Calculated properties

According to r²SCAN, Pd3PtNi4Sn8 (space group I4mm) has a ρ of 9.789 g/cm3, an average nearest-neighbour interatomic distance of 2.641 Å, a lattice parameter a of 7.322 Å, a c of 10.75 Å, an avg. distance from Pd to its 10 NNs of 2.890 Å and an avg. distance from Pt to its 10 NNs of 2.895 Å.
At the r²SCAN level, W substituting for Nb in NbIr3 (space group Pm-3m) (1 in 8) shows a lattice parameter a of 3.900 Å, an average distance from the dopant site to its 12 nearest neighbors of 2.737 Å and a relative variation of the volume per atom of -0.264 %.
At the DFT-LDA level, the (11-20) surface plane of ordered ZnS0.5Te0.5 (space group R3m) (6.1 Å slab) shows an electron affinity (EA) of 3.96 eV.
According to GGA-PBEsol, ordered In0.5Al0.5S (space group C2) has a K0 of 8 GPa.
At the HSE12s level, the (0001) surface plane of VIr3 (space group P63/mmc) (8.6 Å slab) shows a work function Φ of 5.58 eV.
According to MS1, arsenic on the molybdenum site in 3R-molybdenum disulfide (substituted fraction x = 1/16) (remark: doubtful: it includes the strain energy of another functional's geometry) has a substitution energy of 5.39 eV.
At the GGA-PBEsol level, a neutral lanthanum-site vacancy (site 1 of 2) in cubic lanthanum oxide (40 atoms per supercell) shows a net spin magnetic moment per cell of 3.001 Bohr magnetons and a largest local magnetic moment (spin contribution) of 0.194 Bohr magnetons.
According to TM, a neutral As vacancy (next to 4 In) in In4Ga2P3As3 (space group P-4m2) (24-atom cell, from the pure elements) (remark: doubtful: it includes the strain energy of another functional's geometry) has a formation energy E_f of 2.46 eV.
According to OFR2, S substituting for Cl in Fr2TaCl6 (space group Fm-3m) (1 in 24) has a density of states within about 0.4 eV of the Fermi energy of 0.726 states/eV per atom.
At the r²SCAN level, the (001) surface of Sr2TaN3 (space group C2/c) (18.7 Å film) shows a computed VBM–CBM gap of 2.23 eV.
At the rMS-RPBEl level, RaN2 (space group C2/c) (remark: doubtful: it includes the strain energy of another functional's geometry) shows an enthalpy of formation of -0.21 eV per atom.
At the GGA-PBEsol level, the (100) surface plane of BeZnSn2As4 (space group I-42m) (8.7 Å slab) (remark: doubtful) shows a work function Φ of 4.45 eV.